Crystal, Space group, System, Functional, Remark, Result
the gas-phase dissociative ionization e⁻ + MoCl4(OEt) → MoCl4 + OEt⁺ (rearranged) + 2 e⁻, -, -, B2GP-PLYP-D3(BJ)//ωB97X-D3(BJ), not checked against measurements, thermochemical reaction threshold ΔE(0 K) 8.85 eV
gaseous Rh(chd)⁺, -, "singlet, cation of: (1,3-cyclohexadiene)rhodium", ωB97X-D3(BJ), -, shortest center-to-ligand Rh-C distance 2.076 angstrom; maximum Rh–C distance (central atom to ligand) 2.083 angstrom
added Pd atom in a-Ta36Si14N50, -, "seeded in the largest open-volume sites and relaxed, site-averaged", DFT-r2SCAN, this method missed its lab check; a learned potential made the glass; the glass settled further at some sites; single hops understate the barrier to diffusion, "lowest single-hop migration barrier 1.26 eV; E_sol at the saddle point of the easiest hop, referenced to bulk Pd 1.73 eV"
"hydroxylated monoclinic ZrO2(-111) surface bearing 4.5 bridging OH/nm², after 1.5 OH/nm² were substituted by F", -, "reaction OH(surface) + HF(g) → F(surface) + H2O(g), 1.33 nm² surface cell", rev-vdW-DF2//r²SCAN+rVV10, not checked against measurements, "coverage-averaged reaction energy, 0 → this coverage -0.52 eV; avg. reaction energy, initial coverage 0.8 nm⁻², final coverage as stated -0.48 eV"
gaseous RuF3(OH)⁻, -, "quartet, anion of: trifluoro(hydroxo)ruthenium", ωB97X-D3(BJ), -, highest F Hirshfeld spin population 0.13; sum of Hirshfeld spin populations on O and H of the hydroxo ligand 0.16
RuSn2, I4/mcm, r2SCAN structure, DFT-HSE06, -, v_F (Fermi-surface average) 8.25 ×10⁵ m/s
AlN, P63mc, "gallium on the aluminum site at the (10-10) inversion domain boundary (IDB*), q = 0", DFT-r2SCAN, -, "Bader charge of Ga at the site nearest the fault plane 1.66 e; nearest-neighbour distance of Ga at the site closest to the fault plane 1.918 angstrom; net atomic charge of Ga from Bader analysis, far from the fault 1.66 e; nearest-neighbor distance of Ga far from the fault 1.938 angstrom; relaxation volume far from the fault 1.9 Å3"
low-density amorphous InGaZnO4 (5.24 g/cm³), -, "Zn atom (neighbours O at 1.92, 2.03 and 2.24 Å; H at 1.67 Å; nearest metal Zn at 2.88 Å; 1.67 Å from the defect) at an O vacancy holding one H (charge -1; as H on metal; the missing O was bonded to 2 In and 2 Zn; nearest metals In at 1.5 Å, In at 2.1 Å, Zn at 2.5 Å, Zn at 2.6 Å and Ga at 3.9 Å)", r²SCAN ΔSCF, "not checked against measurements; a learned potential made the glass; metals trap two of the electrons, and in HSE06 such forms are almost never as stable as charge +1; without the cell's charged background, about 0.2 eV higher per unit of positive charge", Zn 2p core-level shift (CLS) from the mean Zn binding energy in the pristine film 0.49 eV
dissociation step Si(CH3)3(N(CH3)2)(ad) → Si(CH3)3(ad) + N(CH3)2(ad) on the Mo(110) slab, -, -, RPBE//rev-vdW-DF2, "a lower path, on which other bonds change too, may exist; only an estimate, as no saddle converged", E_TS relative to the gas-phase reactant 1.75 eV
H2O adsorbed on a free monolayer of WS2, -, "coverage 0.72 per nm², intact", RPBE-D3//r²SCAN+rVV10, not checked against measurements, "adsorption energy, negative when adsorption is favourable -0.15 eV"
adsorbed WF6 on clean GaN(10-10), -, "molecular adsorbate, areal density 1.01 nm⁻²", r²SCAN+rVV10, "partly dissociated, with a bond stretched by over 18%", closest bonding distance of adsorbate F to surface Ga 1.92 angstrom; closest bonding distance of adsorbate W to surface N 1.93 angstrom; largest W-F bond length change upon adsorption 0.333 angstrom
dissociation of adsorbed CH3OH into adsorbed CH3O and H on the Al/Ni-terminated NiAl(110) surface, -, -, r²SCAN+rVV10//rev-vdW-DF2, the same calculation in rev-vdW-DF2 missed its lab check, E_a from the adsorbed reactant 0.58 eV; E_TS relative to the gas-phase reactant -0.24 eV
B-Ta2O5, C2/c, "Br substituting for O (Br_O), Wyckoff site 4e with 2 Ta neighbors at an average distance of 1.91 Å, chemical potentials set to those of the pure elements", r²SCAN with HSE06 band edges, not checked against measurements, energy of defect formation with the Fermi level at the gap centre 3.37 eV; equilibrium charge state for a mid-gap Fermi level 1 e
clean monoclinic WO3(001), -, "ordered monolayer of the thiol C12H10S (R-SH → RS* + H*, R = biphenyl-4-yl, H* on a surface anion), 1-molecule cell, 1.84 molecules/nm²", r²SCAN+rVV10 on rev-vdW-DF2 geometries, "not checked against measurements; protons moved, so the layer isn't quite the equation's product", reaction energy per molecule relative to the uncoated surface and gas-phase molecules (negative = favorable) -1.39 eV
amorphous In2O3 (a-In2O3), -, "random O atom, defects: none", LAK with a full core hole on r²SCAN geometries, such values missed their lab check; a learned potential made the glass, "O K-edge onset (σ = 0.25 Mb, 1 eV broadening, calibrated to expt. ZnO peak, avg. of 32 sites) 531.48 eV; onset energy E_onset of the O K absorption edge at 0.25 Mb (smallest of 32 site values, 1 eV broadening, calibrated against the measured ZnO peak) 530.98 eV; onset energy E_onset of the O K absorption edge at 0.25 Mb (largest of 32 site values, 1 eV broadening, calibrated against the measured ZnO peak) 531.94 eV; standard deviation (1σ) of the O K-edge absorption onset over 32 sites 0.29 eV; photon energy at which the O K-edge absorption cross-section rises to 0.25 Mb (mean of the 13 sites where the absorber is bonded to 3 In, 1 eV broadening, calibrated on the experimental ZnO peak) 531.24 eV; photon energy at which the O K-edge absorption cross-section rises to 0.25 Mb (mean of the 19 sites where the absorber is bonded to 4 In, 1 eV broadening, calibrated on the experimental ZnO peak) 531.64 eV"
amorphous Al2O3 on amorphous InGa3Zn2O8, -, In atom (bonded to 5 O at 2.04 to 2.30 Å; 2.8 Å from the defect's centre; 2.4 Å into the amorphous InGa3Zn2O8 from the interface) at an O vacancy with added 2 H (charge +2; 0.9 Å into the amorphous InGa3Zn2O8 from the interface) in a stack, r²SCAN ΔSCF on HSE06 geometries, atoms' shifts narrowly missed their lab check; one small model of the interface; includes a wider rearrangement of the stack, In 3d core-level shift relative to the same atom in the defect-free structure 0.38 eV